CuCd intermetallic (space group Pm-3m, cubic) / DFT-r2SCAN / formation energy per atom: 0.1 eV atom⁻¹
germanium disulfide (space group P42/nmc, tetragonal) / r2SCAN+rVV10 / magnetic moment: 0.0 Bohr magnetons per atom
Ta2Co2NiGe (space group Cmcm) / DFT-r2SCAN / maximum magnetic moment on an individual atom: 0.84 μ_B / magnetisation μ0M: 0.00 T / absolute spin polarisation at the Fermi level: 0.0 % / E(lowest non-FM order) − E(FM): -4.9 meV per magnetic atom
molybdenum cobalt boride MoCoB (space group Pnma, orthorhombic) / DFT-r2SCAN / reflectivity at 58.4 nm (TDDFT): 28.0 % / reflectivity at 30.4 nm (TDDFT): 2.15 % / TD-DFT optical penetration depth δp at λ = 58.4 nm: 5.9 nm / TD-DFT optical penetration depth δp at λ = 30.4 nm: 9.3 nm
CsClF2 (space group Pnma, orthorhombic) / DFT-HSE06 / calculated Eg (direct): 6.05 eV / crystal density: 3.40 g/cm³ / E_compound − E_competing phases: 17 meV atom⁻¹
scandium iridium gallium boride Sc2Ir5GaB2 (space group P4/mbm, tetragonal) / DFT-r2SCAN / formation energy per atom: -0.9 eV atom⁻¹
NaCaBiSe3 (space group Cm) / DFT-HSE06 / calculated VBM–CBM gap: 1.8 eV
PbTaSbO6 (space group P312, trigonal) / DFT-HSE06 / calculated Eg (direct): 3.14 eV
sodium aluminum telluride NaAlTe2 (space group Pna21, orthorhombic) / r2SCAN+rVV10 / volume per atom: 32 Å^3/atom
(CO2)(Cl2O) (space group Amm2, orthorhombic) / DFT-HSE06 / calculated Eg (direct): 2.75 eV
calcium tin nitride CaSnN2 (space group R-3m, rhombohedral) / a calculation of effective masses (r2SCAN on HSE06's structure, without spin-orbit coupling) / smallest principal effective mass of holes: 0.74 m0 / hole effective mass in the heaviest direction: 0.86 m0 / energy separation to the next band at the valence band maximum: 0.47 eV / minimum interband spacing to the next-higher band over near-edge electron states: 2.20 eV / smallest energy separation to the next band among states near the valence band maximum: 0.00 eV
Ba3SbF4 (space group P4/mmm, tetragonal) / r2SCAN+rVV10 / formation energy per atom: -3.5 eV atom⁻¹
cobalt uranium oxide Co2UO6 (space group P-31m, trigonal) / Slack's formula on r2SCAN's elastic constants / lattice thermal conductivity estimated with the Slack equation at 300 K: 8.8 W m⁻¹ K⁻¹
potassium sodium gold hydride K2Na3Au5H15 (space group C2/m, monoclinic) / DFT-r2SCAN / formation energy per atom: -0.2 eV atom⁻¹
Ba2Au2Tl (space group P4/mbm) / DFT-r2SCAN / magnetic moment: 0.0 Bohr magnetons per atom
Tb6MgO6Cl8 (space group P-4m2, tetragonal) / r2SCAN+rVV10 / volume per atom: 18 Å^3/atom